Calculations on MoSi2-type Hf<sub>2</sub>Cu (space group I4/mmm) with r2SCAN meta-GGA yield a B<sub>0</sub> of 127 GPa.
With r2SCAN meta-GGA, we obtain for Pr<sub>5</sub>As<sub>4</sub>S (space group I4/m) a B<sub>0</sub> of 76 GPa.
Calculations on AcN (space group P6<sub>3</sub>mc) with r2SCAN+rVV10 yield a B<sub>0</sub> of 81 GPa.
With r2SCAN+U, we obtain for MnFeGaO<sub>4</sub> (space group Imma) a B<sub>0</sub> of 179 GPa.
With r2SCAN+rVV10, we obtain for La4Sn2I3 (space group P-3m1) a B<sub>0</sub> of 28 GPa.
Calculations on BaGa12O19 (space group P63mc) with r2SCAN meta-GGA yield a B<sub>0</sub> of 186 GPa.
With r2SCAN meta-GGA, we obtain for SrLaO<sub>2</sub>(O<sub>2</sub>) (space group Cm) a B<sub>0</sub> of 67 GPa.
Calculations on GeO<sub>2</sub> (space group I-42d) with r2SCAN meta-GGA yield a B<sub>0</sub> of 28 GPa. As measured, GeO2 (rutile, P42/mnm) has a bulk modulus of 258 GPa (K' fixed at 7).
Calculations on SrSc<sub>2</sub>O<sub>4</sub> (space group Cmcm) with r2SCAN meta-GGA yield a B<sub>0</sub> of 155 GPa.
With r2SCAN meta-GGA, we obtain for Rb<sub>3</sub>Se<sub>5</sub> (space group P1) a B<sub>0</sub> of 9 GPa.
Calculations on CaBiSe2Br (space group C2/m) with r2SCAN meta-GGA yield a B<sub>0</sub> of 26 GPa.
With r2SCAN+rVV10, we obtain for Cd<sub>2</sub>GeSe<sub>4</sub> (space group I-4) a B<sub>0</sub> of 38 GPa.